At the r²SCAN level, titanium incorporated on the gallium sublattice in wurtzite gallium nitride (q = +1) shows a displacement of Ti from the lattice site of 0.02 Å.

According to DD-PBE0 on HSE06 geometries, F on O's site in cubic Y2O3 in Ia-3 (charge 0, spin 1/2, about C1 symmetry, nucleus: O with 4 Y at 2.21 to 2.29 Å, 4.32 Å from the atom with the most spin) (remark: this charge is never the stable one) has an isotropic ¹⁷O hyperfine coupling a of -14.5 MHz, an axial ¹⁷O hyperfine coupling b (A∥ = a + 2b) of -3.56 MHz, a quadrupole coupling eQVzz/h of ¹⁷O of -0.88 MHz and a net spin on the atom (in its Voronoi cell) of 0.065 electrons.

At the CCSD(T)//ωB97X-D3(BJ) level, the polar dissociation of an isolated MoHF5 molecule by electron impact to isomerized MoHF4⁺ and F⁻ (remark: not checked against measurements; some of this molecule's thresholds have a large triples correction; lacks the spin-orbit correction) shows a thermochemical threshold energy at 0 K of 9.39 eV.

At the PBEsol on HSE06 geometries level, a defect pair of titanium incorporated on the gallium sublattice and a missing gallium atom in beta-gallium oxide (charge 0, spin 1, on the Ga site with 4 O at a mean 1.84 Å and the Ga site with 4 O at a mean 1.84 Å, about C2h symmetry, nucleus: Ga with 4 O at 1.83 to 1.86 Å, 4.28 Å from the atom with the most spin, mean of 2 alike) shows a quadrupole coupling eQVzz/h of ⁶⁹Ga of 14.7 MHz and a net spin on the atom (in its Voronoi cell) of 0.000 electrons.

According to r²SCAN, a Ga atom (neighbours O at 1.92, 1.97, 2.00, 2.02 and 2.06 Å; H at 1.72 Å; nearest metal Ga at 2.96 Å; 1.72 Å from the defect) at interstitial H (charge -1; as H on metal; nearest metals Ga at 1.7 Å, Zn at 1.8 Å, Ga at 2.5 Å, In at 2.9 Å and In at 3.2 Å) in amorphous InGaZnO4 cooled from the melt at 3 K/ps (remark: not checked against measurements; a learned potential made the glass; usually not the lowest form at this charge; without the cell's charged background, about 0.2 eV higher per unit of positive charge; with the core hole its sign may differ) has an initial-state Ga 1s binding-energy shift (relative to its element's mean in the defect-free film) of -0.19 eV and an initial-state Ga 1s binding-energy shift (relative to the same atom without the defect) of -0.20 eV.

At the r2SCAN+rVV10//PBE0-D3(BJ) level, the gas-phase reaction CH2NCCH → CH2N + CHC (remark: not checked against measurements) shows a reaction enthalpy at 298 K of 439.3 kJ/mol.

At the scalar-relativistic LDA level, a pair of neutral Cl atoms in vacuum (lowest-energy electronic solution found, vs. two non-interacting atoms) (remark: not checked against measurements) shows an interaction energy (0.15 Å apart) of 10239.5 eV, an interaction energy (0.2 Å apart) of 5877.4 eV, an interaction energy (0.25 Å apart) of 3713.9 eV, an interaction energy (0.3 Å apart) of 2553.2 eV, an interaction energy (0.35 Å apart) of 1810.7 eV and an interaction energy (0.4 Å apart) of 1281.8 eV.

At the r2SCAN-D4//ωB97X-D3(BJ) level, ion-pair production in the gas phase (e + AlCl2(NC4H8) → AlCl(NC4H8)⁺ + Cl⁻ + e) (ligand: pyrrolidino) (remark: not checked against measurements) shows a thermochemical threshold energy at 0 K of 8.51 eV.

At the scalar-relativistic r2SCAN level, an isolated system of one neutral sodium atom and one neutral chromium atom (lab energies for Na on stationary Cr, classical scattering off the repulsive wall of the lowest electronic state found) (remark: not checked against measurements) shows a nuclear stopping cross section (at 144 eV) of 175 eV Å², a nuclear stopping cross section (at 433 eV) of 278 eV Å², a nuclear stopping cross section (at 1442 eV) of 425 eV Å² and a nuclear stopping cross section (at 4326 eV) of 575 eV Å².

According to ωB97X-D3(BJ), the gas-phase oxidative addition RhCp + CH3OH → RhH(CH3O)Cp has a reaction entropy at 298 K and 1 bar of -176.0 J/(mol K) and a zero-point contribution to the reaction enthalpy of -3.9 kJ/mol.

According to LDA, w-GaN:In with In at 16.7% of cation sites (unstressed, disorder represented by a single Ga40In8N48 quasirandom cell) (remark: not checked against measurements) has a static permittivity perpendicular to c (at fixed strain) of 10.32 and a static permittivity along c (at fixed strain) of 11.40.

At the HSE06 ΔSCF on r2SCAN+rVV10 geometries level, a C atom (bonded to 3 H and C) of intact adsorbed acetic acid on clean monoclinic HfO2(-111) surface (at a coverage of 0.76/nm²) (remark: not checked against measurements; at best metastable, as a reacted form is lower) shows a core-level C 1s binding-energy shift (relative to C bonded to 3 H and C in gaseous AcOH) of -1.50 eV.

At the rev-vdW-DF2 level, the reaction HCOOH* → HCO* + OH* on Ru(0001) precovered with 1.9 (EtCp) per nm² (1.59 nm² surface supercell) (remark: this method missed its lab check on clean surfaces' barriers) shows an activation barrier from the adsorbed reactant of 0.24 eV.

According to r²SCAN, SiGe (F-43m) with In on 3.12% of the Ge sites (7.3×10²⁰ cm⁻³) (ordered alloy, periodic array of neutral dopants, at the undoped r2SCAN lattice, site symmetry -43m) (remark: not checked against measurements) has a mean nearest-neighbor distance of In of 2.515 Å, a displacement of In from the lattice site of 0.00 Å and a mean nearest-neighbor distance of the replaced atom in the undoped host of 2.402 Å.

According to ωB97X-D3(BJ), the gas-phase ligand exchange Mo((CH3)3CN)2(N(CH3)2)2 + Si2H6 → MoH((CH3)3CN)2(N(CH3)2) + CH3N(CH3)SiH2SiH3 has a reaction entropy at 298 K and 1 bar of 22.4 J/(mol K) and a zero-point contribution to the reaction enthalpy of 3.6 kJ/mol.

At the RPBE//rev-vdW-DF2 level, tungsten(II) chloride in Cmce (remark: not checked against measurements) shows an energy of formation of -0.67 eV per atom. As measured, WCl2 (Cmce) has a formation enthalpy of -255 kJ/mol (298 K).